zinc-blende GaP [F-43m], +2.4% biaxial strain in the (001) plane
functional: DFT-PBEsol
K_0: 76 GPa
expt.: unstrained GaP (zincblende, F-43m): bulk modulus = 88 GPa

ordered HfTa0.5Nb0.5C2 [P4/mmm, tetragonal]
functional: DFT-r2SCAN
K_0: 285 GPa